Calculated properties

r2SCAN gives orthorhombic Ti2ZnB2 [No. 65] a principal EFG component Vzz at the Ti site of -1.53 ×10²¹ V/m², a Ti quadrupolar asymmetry parameter ηQ of 0.82, a magnitude of e²qQ/h at the Ti site of 9.12 MHz, a highest-frequency Ti NQR line of 1.81 MHz, a principal EFG component Vzz at the Zn site of 0.37 ×10²¹ V/m² and a Zn quadrupolar asymmetry parameter ηQ of 0.06.
r2SCAN predicts that tetragonal ScZr2Al [No. 123] has a principal EFG component Vzz at the Sc site of 0.17 ×10²¹ V/m², a Sc quadrupolar asymmetry parameter ηQ of 0.00, a magnitude of e²qQ/h at the Sc site of 0.921 MHz, a highest-frequency Sc NQR line of 0.197 MHz, a principal EFG component Vzz at the Zr site of -3.40 ×10²¹ V/m² and a Zr quadrupolar asymmetry parameter ηQ of 0.83.
r2SCAN predicts that orthorhombic Fe5RhPt4 [No. 47] has a principal EFG component Vzz at the Rh site of 1.89 ×10²¹ V/m² and a Rh quadrupolar asymmetry parameter ηQ of 0.78.
r2SCAN gives Ca2Cu3Si [R-3m] a principal EFG component Vzz at the Ca site of -0.46 ×10²¹ V/m², a Ca quadrupolar asymmetry parameter ηQ of 0.00, a magnitude of e²qQ/h at the Ca site of 0.457 MHz, a highest-frequency Ca NQR line of 0.098 MHz, a principal EFG component Vzz at the Cu site of -2.59 ×10²¹ V/m² and a Cu quadrupolar asymmetry parameter ηQ of 0.09.